Compound	Space group	System	experiment	Functional	Remark	Result
monoclinic Hf2S10SnTi2	#12	2D slab, thickness of 2 layers	-	rVV10	-	theoretical smallest direct gap 0.840 eV
monoclinic Cd5SSe2Te2(010) surface	#8	4.4 Å thick	-	HISS	-	theoretical smallest direct gap 3.099 eV
trigonal Cd3MgSeTe3	#156	-	-	HISS	-	theoretical smallest direct gap 1.722 eV; hole mass (harmonic mean over directions) 0.343 m_e
hexagonal AgF (argentous fluoride)	#194	-	AgF (Fm-3m): smallest direct gap = 4.63 eV (single crystal, direct transition at zone centre)	HSE12	-	theoretical smallest direct gap 2.650 eV
HgZn4S3Te2	Cm	(010) surface, 8.1 Å film	-	optPBE-vdW	-	theoretical smallest direct gap 1.675 eV
Ga2SSeTe	Cm	(010) surface, 5.8 Å film	-	HISS	-	theoretical smallest direct gap 2.995 eV
CdHg2S3	Cc	(010) surface, 6.2 Å film	-	HSE06	-	theoretical smallest direct gap 1.935 eV
Li2O (dilithium oxide)	-	slab cut parallel to the (311) plane, slab thickness of about 14 Å	-	HSE06	-	theoretical smallest direct gap 4.147 eV
zinc-blende AlAs	F-43m	(110) surface, 12.1 Å film	bulk AlAs (F-43m): smallest direct gap = 3.02 eV	PBE0@PBE	-	theoretical smallest direct gap 2.926 eV
monoclinic LuO6ScY2(010) surface	#14	10.9 Å thick	-	HSE03	-	theoretical smallest direct gap 4.597 eV
monoclinic CdMg2Se4Zn(010) surface	#8	6.3 Å thick	-	PBEsol	-	theoretical smallest direct gap 2.317 eV
tetragonal Br2K2ORb2	#139	-	-	HISS	-	theoretical smallest direct gap 2.739 eV
orthorhombic Ca2MgO3(100) surface	#71	9.7 Å thick	-	HSE03	-	theoretical smallest direct gap 3.021 eV
Sc3AlN4	Pmmn	(001) surface, 12.3 Å film	-	HSE06	-	theoretical smallest direct gap 1.643 eV
tetragonal Cd2OTe(110) surface	#122	6.1 Å thick	-	LDA	-	theoretical smallest direct gap 0.848 eV
rhombohedral N2ScY(10-10) surface	#166	6.7 Å thick	-	TASK	doubtful: the gap is so narrow that the bands may be crossed or inverted	theoretical smallest direct gap 0.304 eV